r²SCAN with HSE06 band edges predicts that an Al_Si center in Ag4SiO4 (No. 86) has an acceptor ionization energy (0/−1) of 0.22 eV and an Ec − ε(0/−1) of 1.63 eV.

DD-RSH-CAM predicts that interstitial H in Ga4SnS7 (Pc) has an ε(+1/−1) − Ev of 2.44 eV and an Ec − ε(+1/−1) of 1.34 eV.

r²SCAN with HSE06 band edges predicts that a Cl_O center in Bi3InO6 (No. 148) (Wyckoff site 18f, x = 0.06, y = 0.2, z = 0.39) (remark: further charges may be stable) has an ε(+1/−1) − Ev of 2.54 eV and an Ec − ε(+1/−1) of 0.84 eV.

HSE06 gives a v_H center in C6H4N4O3Zn (No. 14) (Wyckoff 4e, x = 0.47, y = 0.63, z = 0.23) (remark: further charges may be stable) an ε(+1/0) − Ev of 2.49 eV, a donor ionization energy (+1/0) of 1.73 eV, an acceptor ionization energy (0/−1) of 2.70 eV and an Ec − ε(0/−1) of 1.52 eV.